Computed values

When cubic Sc3PbS4 (space group Pm-3m, No. 221) is calculated with PET-OMAD-S (machine-learned potential) (remark: doubtful: the cell and its end members may not have kept one structure), the ScS–PbS mixing energy (Fm-3m endmembers as reference) is 219.8 meV per atom.